Within PET-OMat-S (machine-learned potential), Zn2HfMg in Fm-3m is found to have a lowest zone-center optical phonon frequency (negative if imaginary) of 136.9 cm^-1.
InCuAgAu2 in R3m was studied in GGA-PBEsol, where its lowest zone-center optical phonon frequency (negative if imaginary) equals 38.28 cm^-1.
Within GGA-PBEsol, Sn2Se3 (tin sesquiselenide) in Pnma is found to have a lowest zone-center optical phonon frequency (negative if imaginary) of 22.82 cm^-1.
Within rVV10, SnPt2O6 in C2/m is found to have a lowest zone-center optical phonon frequency (negative if imaginary) of 69.82 cm^-1.
Within MACE-MPA-0 (machine-learned potential), In2CoNiSb2 in R3m is found to have a lowest zone-center optical phonon frequency (negative if imaginary) of 71.37 cm^-1.
Within MACE-MPA-0 (machine-learned potential), Y6AsSb5 in C2/m is found to have a lowest zone-center optical phonon frequency (negative if imaginary) of 68.50 cm^-1.
RhFe4Ti5 in P4/mmm was studied in GGA-PBEsol, where its lowest zone-center optical phonon frequency (negative if imaginary) equals 65.31 cm^-1.
Within GGA-PBEsol, AlRh2Ta in P4/mmm is found to have a lowest zone-center optical phonon frequency (negative if imaginary) of 133.7 cm^-1.
Within PET-MAD-S 1.6 (machine-learned potential), SrMg4Ag2 in P42/mnm is found to have a lowest zone-center optical phonon frequency (negative if imaginary) of 64.13 cm^-1.
Within GGA-PBEsol, FeTaZr2 in P4mm is found to have a lowest zone-center optical phonon frequency (negative if imaginary) of 83.76 cm^-1.
Within GGA-PBEsol, AlCu5Pt4 in P-1 is found to have a lowest zone-center optical phonon frequency (negative if imaginary) of 72.32 cm^-1.
Mg4Ca3 in I4/mmm was studied in MEAM (force field) (remark: doubtful: it relaxed to a cell whose proportions differ from the given one's by over 8%), where its lowest zone-center optical phonon frequency (negative if imaginary) equals 71.80 cm^-1.
Co2RuMo3Si3 in P3m1 was studied in GGA-PBEsol, where its lowest zone-center optical phonon frequency (negative if imaginary) equals -66.05 cm^-1.
CaAuSb in P63mc was studied in PET-MAD-S 1.6 (machine-learned potential), where its lowest zone-center optical phonon frequency (negative if imaginary) equals 44.59 cm^-1.
Within GGA-PBEsol, CoFe2Mn in Pmm2 is found to have a lowest zone-center optical phonon frequency (negative if imaginary) of 109.6 cm^-1.
HfNbCSn in P-3m1 was studied in MACE-MPA-0 (machine-learned potential), where its lowest zone-center optical phonon frequency (negative if imaginary) equals 58.35 cm^-1.
TaCoNi in I4mm was studied in EAM (force field) (remark: doubtful: it relaxed to a cell whose proportions differ from the given one's by over 8%), where its lowest zone-center optical phonon frequency (negative if imaginary) equals 172.1 cm^-1.
TiZr2Mg in P4/mmm was studied in GGA-PBEsol, where its lowest zone-center optical phonon frequency (negative if imaginary) equals 111.1 cm^-1.
Within SevenNet-0 (machine-learned potential), SnCoMg2 in P63/mmc is found to have a lowest zone-center optical phonon frequency (negative if imaginary) of 78.06 cm^-1.
Within PET-OMAD-S+D3(BJ) (machine-learned potential), ZnPbTe2 in P3m1 is found to have a lowest zone-center optical phonon frequency (negative if imaginary) of 17.05 cm^-1.
Within PET-MAD-S 1.6 (machine-learned potential), Al3Pt2La2Mg in Cm is found to have a lowest zone-center optical phonon frequency (negative if imaginary) of 67.14 cm^-1.
Within PET-OMat-S (machine-learned potential), Rh3Ru in I4/mmm is found to have a lowest zone-center optical phonon frequency (negative if imaginary) of 159.0 cm^-1.
Within EAM (force field), Pt7Au2 in P-31m is found to have a lowest zone-center optical phonon frequency (negative if imaginary) of 51.51 cm^-1.
Mg3Y3Au2Cu in P-62m was studied in PET-OMAD-S (machine-learned potential), where its lowest zone-center optical phonon frequency (negative if imaginary) equals 74.51 cm^-1.